{"compound": "Ca5Cu2Cd", "space_group": "Fmmm", "system": "Sr substituting for Ca (9-fold site), 1 in 20", "method": "r2SCAN+SOC", "electronic density of states near the Fermi level (within about 0.4 eV) [states/eV per atom]": 0.659}
{"compound": "AgGaBr2I2", "space_group": "P1", "system": "neutral Ag vacancy, 30-atom cell", "method": "HISS", "calculated largest spacing between adjacent energy levels near the Fermi level [eV]": 3.940, "calculated electronic gap between occupied and empty levels [eV]": 0.000, "net μ_spin per cell [μ_B]": 1, "maximum spin magnetic moment on a single atom [μ_B]": 0.155}
{"compound": "In₃Ga₂As₄Sb", "space_group": "Cm", "system": "(010) facet, d_slab = 8.5 Å", "method": "vdW-DF3-opt2", "CBM depth below vacuum [eV]": 4.20}
{"compound": "V2CS", "space_group": "P63/mmc", "system": "Cr substituting for V, 1 in 16", "method": "DFT-PBEsol", "substitution energy [eV]": 1.21}
{"compound": "Ta₂W₂S₇Te", "space_group": "P1", "system": "neutral missing tungsten atom (6-fold site), 24 atoms per supercell", "method": "r2SCAN+D3(BJ)", "remark": "doubtful: the cell, or its vacuum, may be too small for this result", "average outward relaxation of the first-neighbor shell around the defect [angstrom]": 0.134, "displacement d_max of the most displaced host atom [angstrom]": 0.629}
{"compound": "Ag2Al2Se3S", "space_group": "C2", "method": "DFT-PBEsol", "incompressibility [GPa]": 45}
{"compound": "Ba₅Ga₂Bi₅", "space_group": "C2/m", "system": "(110) facet, d_slab = 9.0 Å", "method": "DFT-HSE06", "remark": "doubtful: it includes the strain energy of another functional's geometry", "E_surf [J m⁻²]": 0.47}
{"compound": "IrSn₂", "space_group": "Fm3̄m", "system": "arsenic dopant on a tin site, on 1 of 16 sublattice sites", "method": "SCAN", "remark": "doubtful: it includes the strain energy of another functional's geometry", "substitution energy [eV]": 0.40}
{"compound": "SbSe2", "system": "Sn substituting for Sb in a sheet, 1 in 12", "method": "TASK", "WF [eV]": 5.33}
{"compound": "LiVSi₂O₆ pyroxene", "system": "(001) facet, d_slab = 9.9 Å", "method": "r2SCAN+D3(BJ)", "E_surf [J m⁻²]": 1.67}
{"compound": "Mn₂CoPd₃Ni₉", "space_group": "Cm", "method": "PET-OMat-S (machine-learned potential)", "incompressibility [GPa]": 172}
{"compound": "Ta₃Ni₂", "space_group": "I4/mmm", "system": "neutral missing tantalum atom (13-fold site), 25 atoms per supercell", "method": "DFT-PBEsol", "electronic density of states near the Fermi level (within about 0.4 eV) [states/eV per atom]": 0.881}